Computed values

Mg3 Sr4 Zn2(110) surface (space group C2/m, monoclinic), 12.8 Å thin film by r2SCAN+rVV10 -> work function Φ 2.60 eV
Cu2HgSiSe2Te2 (space group Fmm2), In substituting for Hg, 1 in 4 by r2SCAN+SOC (remark: doubtful: it includes the strain energy of another functional's geometry) -> ΔE_sub 0.02 eV
O5 Sc2 Ti1 (space group Cmc2₁, orthorhombic), Ca-on-Sc substitution (site 1 of 2), substituted fraction x = 1/12 by DFT-r2SCAN -> net spin magnetic moment per cell 1 Bohr magnetons, max. atomic spin moment ms 0.484 Bohr magnetons
Co1 Ru1 Si2 Ti2(010) surface (space group Pmn2₁, orthorhombic), 12.2 Å thin film by DFT-PBEsol -> work function Φ 4.83 eV
Al1 Co1 Cu1 Ta1 (space group P4mm, tetragonal), Ir-on-Co substitution, substituted fraction x = 1/8 by DFT-PBEsol -> DOS near EF (about ±0.4 eV) 0.628 states/eV per atom
KNaBi2Ti4O12 (space group Amm2), Ge substituting for Bi (site 2 of 2), 1 in 4 by DFT-r2SCAN -> net spin magnetic moment per cell 0.999 Bohr magnetons, max. atomic spin moment ms 0.340 Bohr magnetons
YSc4N5 (space group I4/m), (100) surface, 14.4 Å film by DFT-PBEsol -> calculated band-gap energy 0.15 eV
Ge2 Si1(101̄0) surface (space group P3̄m1, trigonal), H-capped slab of thickness 6.8 Å by DFT-PBEsol -> electron affinity 3.35 eV
In1 Sn1 (space group I4₁/amd, tetragonal) by BEEF-vdW (remark: doubtful) -> DOS near EF (about ±0.2 eV) 0.483 states/eV per atom
As1 Ta1(112̄0) surface (space group P6₃/mmc, hexagonal), 10.0 Å thin film by SOGGA (remark: doubtful: it includes the strain energy of another functional's geometry) -> surface energy γ 2.05 J m⁻²
Al1 Se2 Y3(001) surface (space group Immm, orthorhombic), 12.7 Å thin film by HSE12s -> DOS near EF (about ±0.2 eV) 0.152 states/eV per atom
Hf5Te4 (space group I4/m), Mn substituting for Hf (13-fold site), 1 in 15 by DFT-r2SCAN -> DOS near EF (about ±0.4 eV) 0.574 states/eV per atom, electron spin polarization in an energy window around EF 3.24 %, net spin magnetic moment per cell 2.981 Bohr magnetons, max. atomic spin moment ms 4.078 Bohr magnetons